According to r2SCAN+SOC, CuAu3Ag2In4Sn2 [Pmm2] (remark: doubtful: the k-mesh, or the interpolation on it, may be too coarse) has a DOS near EF (about ±0.4 eV) of 0.396 states/eV per atom.
According to r2SCAN, monoclinic PdPtNi6 [Cm, no. 8] has a DOS near EF (about ±0.4 eV) of 1.117 states/eV per atom, a spin polarization around the Fermi energy of -71.62 % and a maximum local spin moment of 0.893 μ_B.
According to r2SCAN, SiCoGe [Pnma] has a DOS near EF (about ±0.4 eV) of 0.569 states/eV per atom.
According to HSE06, Al5InN2As4 [P3m1] has a DOS near EF (about ±0.4 eV) of 0.047 states/eV per atom.
At the PBEsol level, tetragonal PbInZn4Hf6 [I4/mmm, no. 139] (under biaxial strain of +3% in the (001) plane, other dimensions fixed) shows a DOS near EF (about ±0.4 eV) of 0.797 states/eV per atom, an E_strained − E_unstrained of 24.11 meV per atom and an average in-plane stress (tensile positive) of 6.385 GPa.
According to r2SCAN+rVV10, CrAu2 [I4/mmm] (-1.2% uniaxial strain along [001]) has a DOS near EF (about ±0.4 eV) of 0.514 states/eV per atom, a maximum local spin moment of 3.765 μ_B, an orbital moment of the most magnetic element of -0.040 μ_B, an E_strained − E_unstrained of 1.288 meV per atom and a uniaxial stress (tension positive) of -2.056 GPa.
According to r2SCAN+D3(BJ), trigonal W3NbS3Se5 [P3m1, no. 156] (P = 2 GPa) has a DOS near EF (about ±0.4 eV) of 0.213 states/eV per atom.
At the r2SCAN level, cubic Hg3MnSe4 [P-43m, no. 215] (nonmagnetic calculation) shows a DOS near EF (about ±0.4 eV) of 0.603 states/eV per atom and an energy difference ΔE with respect to the ferromagnetically initialised state of 2751 meV per Mn atom.
At the HSE06 level, Nb3Si5C8 [P3m1] (at 3 GPa) shows a DOS near EF (about ±0.4 eV) of 0.246 states/eV per atom.
According to MVS, monoclinic Sn6S5 [C2/m, no. 12] has a DOS near EF (about ±0.4 eV) of 0.258 states/eV per atom.
At the r2SCAN level, monoclinic IrAg2BaF8 [P2/m, no. 10] ((100) in-plane biaxial strain of +3%) shows a DOS near EF (about ±0.4 eV) of 0.342 states/eV per atom, a spin polarization around the Fermi energy of -52.81 %, a maximum local spin moment of 0.686 μ_B, an E_strained − E_unstrained of 5.609 meV per atom and an average in-plane stress (tensile positive) of 2.257 GPa.
According to r2SCAN, orthorhombic Cu7Co5 [Cmmm, no. 65] has a DOS near EF (about ±0.4 eV) of 0.607 states/eV per atom, a spin polarization around the Fermi energy of -53.21 % and a maximum local spin moment of 1.945 μ_B.
At the SOGGA level, trigonal Sn4S5Se2Te [P3m1, no. 156] (uniaxial strain ε = -1.5% along [11-20]) shows a DOS near EF (about ±0.4 eV) of 0.162 states/eV per atom.
According to SCAN+rVV10, trigonal NbTaS4 [P-3m1, no. 164] (under biaxial strain of +2% in the (0001) plane, other dimensions fixed) has a DOS near EF (about ±0.4 eV) of 0.680 states/eV per atom.
At the PBEsol level, L12 Pd3Sc [Pm-3m, no. 221] shows a DOS near EF (about ±0.4 eV) of 0.698 states/eV per atom.
At the r2SCAN level, monoclinic Ag5V [P2/m, no. 10] (P = 3 GPa) shows a DOS near EF (about ±0.4 eV) of 0.454 states/eV per atom and a maximum local spin moment of 2.739 μ_B.
At the PBEsol level, orthorhombic In7N3As3Sb [Imm2, no. 44] shows a DOS near EF (about ±0.4 eV) of 0.168 states/eV per atom.
According to r2SCAN-L, trigonal Mo3NbSe7Te [P3m1, no. 156] has a DOS near EF (about ±0.4 eV) of 0.271 states/eV per atom.
According to LDA, trigonal Ni6Sc4SiGe [P-3m1, no. 164] has a DOS near EF (about ±0.4 eV) of 0.632 states/eV per atom.
At the HSE06 level, monoclinic CrSbS2 [C2/m, no. 12] shows a DOS near EF (about ±0.4 eV) of 0.131 states/eV per atom and a maximum local spin moment of 2.927 μ_B.
At the r2SCAN level, tetragonal PtCr [P4/mmm, no. 123] (uniaxial strain ε = -2% along [001]) shows a DOS near EF (about ±0.4 eV) of 1.152 states/eV per atom, a maximum local spin moment of 3.118 μ_B, an E_strained − E_unstrained of 4.090 meV per atom and a uniaxial stress (tension positive) of -4.198 GPa. Experiment gives unstrained PtCr (CuAuI type, P4/mmm) an ordered moment of 2.24 μB (for Cr, 300 K, atomically ordered).
At the LDA level, simple cubic Si (optimized from Pm-3m input geometry) shows a DOS near EF (about ±0.4 eV) of 0.428 states/eV per atom.
According to LDA, trigonal Ti2SiMoC4 [P3m1, no. 156] ((0001) in-plane biaxial strain of -1%) has a DOS near EF (about ±0.4 eV) of 0.391 states/eV per atom.
According to r2SCAN, orthorhombic Cu4Pd4La3 [Immm, no. 71] (+1.5% uniaxial deformation along [100], cell otherwise fixed) has a DOS near EF (about ±0.4 eV) of 0.427 states/eV per atom, an E_strained − E_unstrained of 1.985 meV per atom and a uniaxial stress (tension positive) of 2.140 GPa.
According to LDA, Ir3CuAl4 [I4/mmm] (I4/mmm order with 50% unlike pairs) has a DOS near EF (about ±0.4 eV) of 0.257 states/eV per atom.
At the r2SCAN level, orthorhombic CoZrSi [Pnma, no. 62] ((100) in-plane biaxial strain of +3%) shows a DOS near EF (about ±0.4 eV) of 0.703 states/eV per atom, an E_strained − E_unstrained of 28.64 meV per atom and an average in-plane stress (tensile positive) of 9.924 GPa.
At the r2SCAN level, triclinic In4Au5AgSb4 [P-1, no. 2] (under biaxial strain of +1.5% in the (100) plane, other dimensions fixed) shows a DOS near EF (about ±0.4 eV) of 0.378 states/eV per atom, an E_strained − E_unstrained of 5.073 meV per atom and an average in-plane stress (tensile positive) of 2.120 GPa.
According to LDA, rhombohedral SnCd6SSe6 [R3m, no. 160] (same cell size and shape as Pb6SnSSe6) (remark: doubtful: a control may not isolate what it is meant to, or may not be quite as described) has a DOS near EF (about ±0.4 eV) of 0.074 states/eV per atom.
According to LDA, trigonal Al9Cu4Ir2 [P-3m1, no. 164] has a DOS near EF (about ±0.4 eV) of 0.205 states/eV per atom.
According to r2SCAN, tetragonal Sn2InPd9 [P4/mmm, no. 123] (same cell size and shape as Ni9InSn2) has a DOS near EF (about ±0.4 eV) of 0.445 states/eV per atom.
At the r2SCAN level, triclinic Rh4TiHf3Si4 [P-1, no. 2] shows a DOS near EF (about ±0.4 eV) of 0.604 states/eV per atom and an energy difference ΔE with respect to the Pm ordered configuration of 0.439 meV per atom.
According to r2SCAN, KAgBa2Sb2 [P-6m2] has a DOS near EF (about ±0.4 eV) of 0.221 states/eV per atom.